When BaMg2O3 (No. 71) is calculated with DFT (r2SCAN), the elastic constant (C44) is 75.8 GPa, the elastic constant (C55) is 48.3 GPa and the elastic constant (C66) is 118 GPa.
When AsAuGe (No. 5) is calculated with DFT (r2SCAN), the electrons per atom (filled shells, Au 5d) is 9.5, the band centre from the valence band top (filled shells, Au 5d) is -4.90 eV, the electrons per atom (filled shells, Ge 4s) is 1.5, the band centre from the valence band top (filled shells, Ge 4s) is -8.63 eV, the electrons per atom (filled shells, Ge 4p) is 2.7 and the band centre from the valence band top (filled shells, Ge 4p) is -3.35 eV.
When C7H13N13O5 (P-1) is calculated with r2SCAN+rVV10, the formation energy is -0.17 eV per atom.
When AgInLaMg (No. 216) is calculated with DFT (r2SCAN), the shear modulus is 20.3 GPa, the Young's modulus is 54.5 GPa, the Poisson ratio is 0.34, the density is 6.42 g/cm³, the hydrostatic bulk modulus is 57.0 GPa and the universal anisotropy index is 0.37.
We ran r2SCAN+rVV10 on AlSe3Y (No. 6) and found that its elastic constant (C11) is 34.1 GPa, its elastic constant (C12) is 10.7 GPa, its elastic constant (C13) is 13.7 GPa, its elastic constant (C22) is 95.4 GPa, its elastic constant (C23) is 9.4 GPa and its elastic constant (C33) is 34.1 GPa.
When H4MgYb (No. 36) is calculated with DFT (r2SCAN), the hole mass (along a) is 7.2 m_e, the hole mass (along c) is 11 m_e and the hole mass (along b) is 31 m_e.
When IrO4Rh (No. 109) is calculated with DFT (r2SCAN), the plasma frequency is 3.24 eV, the rms Fermi velocity is 2.80 ×10⁵ m/s, the resistivity times mean free path is 14.0 ×10⁻¹⁶ Ω m², the lowest plasma frequency is 2.93 eV, the highest plasma frequency is 3.39 eV and the resistivity times mean free path along best axis is 13.3 ×10⁻¹⁶ Ω m².
When YCoAs2 (P4/nmm) is calculated with hybrid DFT (HSE06), the calculated band gap is 0.00 eV.
When ScTi4Se8 (C2) is calculated with DFT (r2SCAN), the mean Bader basin volume (Sc) is 10.8 Å³, the mean Bader basin volume (Ti) is 10.1 Å³ and the mean Bader basin volume (Se) is 29.7 Å³.
We ran DFT (r2SCAN) on Ag2Au9Ge (No. 123) and found that its interband ε2 (3 eV) is 8.7 and its interband ε2 (5 eV) is 5.0.
When Al3Pt (No. 11) is calculated with DFT (r2SCAN), the unscreened plasma energy of free electrons is 5.39 eV, the least unscreened plasma energy over polarisations is 4.56 eV, the lowest plasmon is 18.19 eV, the plasmonic quality −ε1/ε2 at 633 nm is 0.16, the sunlight absorbed by an opaque piece is 38 % and the daylight through a 10 nm film is 19 %.
We ran DFT (r2SCAN) on CSi3Tm5 (No. 193) and found that its absorption of a small sphere in water (400 to 700 nm) is 15 μm²/μm³ and its absorption of a small sphere in water (700 to 1350 nm) is 6.3 μm²/μm³.
When SiTe2Y3 (No. 71) is calculated with r2SCAN+rVV10, the mean Bader charge (Y) is 1.70 e, the mean Bader charge (Si) is -2.19 e and the mean Bader charge (Te) is -1.46 e.
When CdF6MoTl (No. 163) is calculated with r2SCAN+U, the mean Bader basin volume (Tl) is 32.2 Å³, the mean Bader basin volume (Cd) is 15.1 Å³, the mean Bader basin volume (Mo) is 13.2 Å³ and the mean Bader basin volume (F) is 16.7 Å³.
We ran DFT (r2SCAN) on MoP2Ru3 (No. 26) and found that its shear modulus is 124 GPa, its Young's modulus is 323 GPa, its Poisson ratio is 0.30, its density is 9.61 g/cm³, its hydrostatic bulk modulus is 270 GPa and its universal anisotropy index is 0.34.
We ran DFT (r2SCAN) on BiCGeLa4 (No. 63) and found that its field gradient Vzz (Ge) is -6.34 ×10²¹ V/m², its field gradient's asymmetry (Ge) is 0.27, its quadrupole coupling size (Ge) is 30.1 MHz, its highest NQR line (Ge) is 4.98 MHz, its field gradient Vzz (C) is 1.46 ×10²¹ V/m² and its field gradient's asymmetry (C) is 0.09.
We ran hybrid DFT (HSE06) on Cl2HgSn (No. 166) and found that its calculated band gap is 1.99 eV.
When Pd12SiSn3 (No. 123) is calculated with DFT (r2SCAN), the interband ε2 (3 eV) is 13 and the interband ε2 (5 eV) is 5.6.
When CuGa4Pt3Y2 (No. 115) is calculated with DFT (r2SCAN), the electrons per atom (filled shells, Ga 4s) is 1.2, the band centre from the Fermi level (filled shells, Ga 4s) is -7.04 eV, the electrons per atom (filled shells, Ga 4p) is 2.3 and the band centre from the Fermi level (filled shells, Ga 4p) is -3.39 eV.
We ran DFT (r2SCAN) on Ba2Zn7Al (P-4m2) and found that its volume is 22.1 Å³ per atom.
We ran r2SCAN+rVV10 on Bi2In2K3 (No. 71) and found that its nearest neighbours (In–In) is 2.73 Å, its nearest neighbours (In–Bi) is 2.89 Å, its nearest neighbours (K–Bi) is 3.67 Å and its nearest neighbours (K–In) is 3.76 Å.
When MoP3O9 (Cc) is calculated with r2SCAN+U, the elastic constant (C11) is 109 GPa, the elastic constant (C12) is 32.7 GPa, the elastic constant (C13) is 20.5 GPa, the elastic constant (C22) is 96.3 GPa, the elastic constant (C23) is 36.5 GPa and the elastic constant (C33) is 74.2 GPa.
When Ba3In2MoO9 (Immm) is calculated with DFT (r2SCAN), the hole mass (along a) is 0.44 m_e, the hole mass (along c) is 16 m_e and the hole mass (along b) is 42 m_e.
When Co4HfRu (No. 216) is calculated with DFT (r2SCAN), the colour CIELAB (L*) is 79, the colour CIELAB (a*) is 5, the colour CIELAB (b*) is -1 and the colour CIELAB (C*) is 5.